Computed values

tetragonal AlGaP2 (P-4m2) / PET-MAD-S 1.6 (machine-learned potential) / mixing enthalpy with respect to F-43m AlP and F-43m GaP: 1.471 meV per atom
cubic Al3GaP4 (P-43m) / PBE+D3(BJ) / mixing enthalpy with respect to F-43m AlP and F-43m GaP: 2.794 meV per atom
cubic AlGa3P4 (P-43m) / revPBE / mixing enthalpy with respect to F-43m AlP and F-43m GaP: 1.681 meV per atom